Simulation summary

Formula; Space group; Case; Theory; Electron affinity [eV]
(010)-oriented Cd5 S2 Se1 Te2 surface; #8; 6.5 Å thick film; HISS+SOC; 3.60